First-principles data

We ran BLYP on a (0 1 0) slab of orthorhombic lead zirconium titanium oxide (Pb2ZrTiO6) [Amm2, orthorhombic] (t_film = 4.0 Å) and found that its EA is 3.3 eV. We ran GGA-PBE on monoclinic Cd6Zn3HgSe2Te8 [C2, monoclinic] (remark: doubtful: it relaxed to a cell whose proportions differ from the given one's by over 8%) and found that its volume per atom is 33 Å3/atom. When the (110) surface of InSb (F-43m) is measured, the electron affinity is 4.59 eV (single crystal, (110) face, photoelectric threshold minus gap). When an InSb-I(1 1 0) slab (t_film = 7.0 Å) is calculated with HSE06+D3(BJ), the EA is 4.1 eV. When a (110) surface slab of Ti-Hg-Sn compound Ti2HgSn (approximately 7 Å in thickness, {101}-oriented in the parent tetragonal frame, lead in place of the outermost mercury) is calculated with GGA-PBE, the electronic DOS in a window of about ±0.2 eV centered on the Fermi energy is 0.913 states/eV per atom. We ran GGA-PBE on a Ti_Sc center in tetragonal rubidium cadmium scandium nitride (RbCdScN2) [P-4m2, tetragonal] (16.7% Ti-doped) and found that its lattice constant c is 6.770 angstrom, its mean dopant–neighbour distance over the 4 closest atoms is 2.020 angstrom and its change in average atomic volume is 1.486 %. We ran GGA-PBEsol on an orthorhombic V-Co-Ag compound VCoAg(1 0 0) slab [Imm2, orthorhombic] (t_film = 6.0 Å) (remark: doubtful) and found that its electronic DOS in a window of about ±0.2 eV centered on the Fermi energy is 1.514 states/eV per atom. We ran GGA-PBEsol on a (10-10) slab of trigonal hafnium titanium nitride (HfTi2N3) [P-3m1, trigonal] (t_film = 7.9 Å) and found that its surface energy γ is 2.9 J/m^2. We ran PBE+D3(BJ) on a 2D sheet of monoclinic HfZrSe3Te [Pm, monoclinic] (2L) and found that its ⟨dNN⟩ is 2.703 angstrom, its vertical height h between the lowest and highest atoms is 9.764 angstrom and its mean interlayer distance is 6.290 angstrom.